## Si₂GeN₄ [I4̄2d, No. 122]
PBE results
static dielectric constant: 10

## Zr₅HfN₈ [I4̄, No. 82]
PBEsol results
static dielectric constant: 18

## Ba₄SeS₃ [Pm3̄m, No. 221]
PBE results
static dielectric constant: 16

## Zn₃Mg₂O₅ [R3m, No. 160]
PBEsol results
remark: doubtful
static dielectric constant: 8

## Bi₂O₂IBr [Pmn2₁, No. 31]
PBEsol results
static dielectric constant: 28

## Zn₃MgF₈ [Immm, No. 71]
r²SCAN results
static dielectric constant: 7

## SnTiSr₂O₆ [I4/m, No. 87]
PBE results
static dielectric constant: 35

## lanthanum iodide (LaI₃) [R3̄, No. 148]
PBE+D3(BJ) results
static dielectric constant: 7